Calculated properties

Al2InGaN4 in Cm | DFT-PBE | reciprocal of the direction-averaged inverse hole effective mass: 0.635 mₑ | highest phonon frequency at q = 0 for the cell used in the calculation: 694.0 cm⁻¹ | energy relative to the composition-weighted average of In3GaN4 and Al3GaN4 in their Cm forms: 51.02 meV/atom
MgSn2GeO4 in Pm, no. 6 | DFT (LDA) | reciprocal of the direction-averaged inverse hole effective mass: 1.141 mₑ
ScGaBiAlO6 in R3, no. 146 | DFT-r2SCAN | reciprocal of the direction-averaged inverse hole effective mass: 1.669 mₑ | highest phonon frequency at q = 0 for the cell used in the calculation: 709.0 cm⁻¹
LiO4I in I41/a, no. 88 | DFT (LDA) | reciprocal of the direction-averaged inverse hole effective mass: 3.080 mₑ